Simulation summary

1. In3Ti2SnO6 (C2/m): PBEsol enthalpy of mixing ΔH$_{mix}$ from the R-3m end members InSnO$_{2}$ and InTiO$_{2}$ -61.56 meV/atom, isotropic Poisson ratio (VRH) 0.310, v$_{L}$ (polycrystal) 5.679 km s⁻¹, polycrystalline transverse sound velocity 2.978 km s⁻¹, θ$_{D}$ from elastic constants 406.3 K